First-principles data

1. bare rutile TiO2(110), surface Ti atom (bonded to 6 O; 1.1 Å below the surface's top heavy atom; one of 6 alike): r²SCAN ΔSCF on r²SCAN+rVV10 geometries (remark: less sure for a transition metal in a compound) Ti 2p3/2 core-level shift with respect to the substrate line -0.54 eV, initial-state contribution to the Ti 2p3/2 core-level shift relative to the substrate peak -0.75 eV, final-state (screening) contribution to the Ti 2p3/2 binding energy shift from the substrate line 0.21 eV
2. clean C54-TiSi2(001) slab, surface Ti atom (bonded to 7 Si, and to F of the adsorbate; level with the adsorbate-free surface's top heavy atom; one of 2 alike) beside reacted octafluorocyclobutane (split into F (on Ti), C4F5 (on Ti) and 2 × F (on Si and Ti)), surface concentration Γ = 0.64 nm⁻²: r²SCAN ΔSCF on r²SCAN+rVV10 geometries (remark: its lab check passed, but had no case like this; the thin slab distorts; the surface is metastable, as it has a lower form; other products may be lower) Ti 2p3/2 core-level shift with respect to the substrate line 0.71 eV, initial-state contribution to the Ti 2p3/2 core-level shift relative to the substrate peak 1.05 eV, final-state (screening) contribution to the Ti 2p3/2 binding energy shift from the substrate line -0.34 eV
3. pristine TiN (100) facet, Ti atom (bonded to 4 Cl, and to N of the surface) of intact adsorbed TiCl4, surface concentration Γ = 0.86 nm⁻²: r²SCAN ΔSCF on r²SCAN+rVV10 geometries (remark: not checked against measurements; less sure for a transition metal in a compound) E_B(Ti 2p3/2) + Φ(adsorbate-free surface) − E_B(Ti 2p3/2 of Ti bonded to 4 Cl in gas-phase TiCl4) -7.41 eV, Ti 2p3/2 binding-energy shift excluding final-state relaxation, with the pre-adsorption surface work function added (reference: Ti bonded to 4 Cl in gas-phase TiCl4) -3.48 eV, screening contribution to the Ti 2p3/2 binding energy shift with respect to Ti bound to 4 Cl in gaseous TiCl4, with the work function of the adsorbate-free surface added -3.93 eV